RP-type layered perovskite Sr$_5$Ti$_4$O$_{13}$, (001) film clamped to the lattice of SrMoO3, space group Cmc21, the ideal Ruddlesden-Popper cell's axes a ≤ b
functional: PBEsol on r²SCAN+rVV10 geometries
remark: not checked against measurements
mean Born effective charge of O along a: -2.95 e
mean Born effective charge of O along b: -2.95 e
mean Born effective charge of O along c: -2.99 e

Hf-doped rutile TiO$_2$ (1 Hf replacing Ti in 8 formula units), (001) film at +2% biaxial strain, space group C2, the ideal rutile cell's axes a ≤ b
functional: PBEsol on r²SCAN+rVV10 geometries
remark: not checked against measurements
mean Born effective charge of O along a: -2.82 e
mean Born effective charge of O along b: -2.82 e
mean Born effective charge of O along c: -3.65 e